Simulation summary

Within DFT (r2SCAN), Ir-193 Mossbauer data on Rb<sub>3</sub>IrF<sub>6</sub> [C2/m] is found to have a ΔE<sub>Q</sub>(Ir) of 0.24 mm/s, a V<sub>zz</sub>(Ir) of 1.51 ×10²¹ V/m² and an electric field gradient asymmetry η at the iridium nucleus of 0.42. Within r²SCAN + SOC, MnFeRuGe [F-43m] is found to have a magneto-crystalline anisotropy energy density K<sub>MCA</sub> of 0.59 MJ/m³ and an anisotropy energy E<sub>ani</sub> of 0.094 meV per magnetic atom. Ba<sub>5</sub>Cu<sub>2</sub>Ga [I4/mcm] was studied in DFT (r2SCAN), where its magnitude of e²qQ/h at the Ga site equals 1.16 MHz and its highest-frequency Ga NQR line equals 0.578 MHz. The 197Au Mössbauer spectrum of Ni2AuSn [Pmmn] was studied in DFT (r2SCAN), where its ΔE<sub>Q</sub>(Au) equals 0.17 mm/s, its V<sub>zz</sub>(Au) equals 1.56 ×10²¹ V/m² and its electric field gradient asymmetry η at the gold nucleus equals 0.29. BaAu<sub>4</sub>Al<sub>4</sub> [I4/m] was studied in DFT (r2SCAN), where its V<sub>zz</sub>(Au) equals 33.7 ×10²¹ V/m² and its electric field gradient asymmetry η at the gold nucleus equals 0.24. FeNiPt<sub>4</sub> [Cmmm] was studied in r²SCAN + SOC, where its magneto-crystalline anisotropy energy density K<sub>MCA</sub> equals 1.09 MJ/m³, its anisotropy energy E<sub>ani</sub> equals 0.29 meV per magnetic atom, its anisotropy field B<sub>a</sub> equals 3.5 T, its hardness parameter κ equals 1.48 and its theoretical maximum energy product equals 125 kJ/m³. MnGaTaO<sub>6</sub> [P4<sub>2</sub>nm] was studied in r²SCAN+U, where its root-mean-square displacement of Mn along one axis at 0 K equals 0.034 Å, its root-mean-square displacement of Ga along one axis at 0 K equals 0.036 Å, its root-mean-square displacement of Ta along one axis at 0 K equals 0.027 Å and its root-mean-square displacement of O along one axis at 0 K equals 0.052 Å. Ba<sub>8</sub>MgAu<sub>4</sub> [C2/m] was studied in DFT (r2SCAN), where its total DOS at the Fermi energy equals 0.82 per eV per atom and its γ<sub>band</sub> equals 25.1 mJ/(mol K²).